{"compound": "PrSbTe", "space_group": "I4/mmm", "method": "DFT-PBE", "heat of formation [eV atom⁻¹]": -1.17}
{"compound": "AlHTe", "space_group": "I4̄, #82", "method": "DFT-r2SCAN", "heat of formation [eV atom⁻¹]": -0.24}
{"compound": "SrSmFeO4", "space_group": "I4mm", "method": "r2SCAN+U", "heat of formation [eV atom⁻¹]": -2.89}
{"compound": "Cs3Cr2F12", "space_group": "Cm", "method": "r2SCAN+U", "heat of formation [eV atom⁻¹]": -2.80}
{"compound": "Fe2OBr4", "space_group": "C2/m", "method": "r2SCAN+U+rVV10", "heat of formation [eV atom⁻¹]": -0.78}
{"compound": "OsHf₂Cl₂", "space_group": "I4/mmm, #139", "system": "non-spin-polarized", "method": "r2SCAN+rVV10", "heat of formation [eV atom⁻¹]": -1.14}
{"compound": "AgNCl", "space_group": "Fddd, #70", "method": "r2SCAN+rVV10", "heat of formation [eV atom⁻¹]": -0.38}
{"compound": "MoCrLaO₆", "space_group": "C2/m, #12", "method": "r2SCAN+U", "heat of formation [eV atom⁻¹]": -2.66}
{"compound": "Pb2PdTeO6", "space_group": "R-3", "method": "DFT-r2SCAN", "heat of formation [eV atom⁻¹]": -1.00}
{"compound": "CsGaO2", "space_group": "Immm", "method": "DFT-r2SCAN", "heat of formation [eV atom⁻¹]": -1.89}
{"compound": "Fe₄Na₃As₄", "space_group": "P4mm, #99", "method": "DFT-r2SCAN", "heat of formation [eV atom⁻¹]": -0.33}
{"compound": "Ga₃Ni₂Lu₁₃", "space_group": "Immm, #71", "system": "non-spin-polarized", "method": "DFT-r2SCAN", "heat of formation [eV atom⁻¹]": -0.29}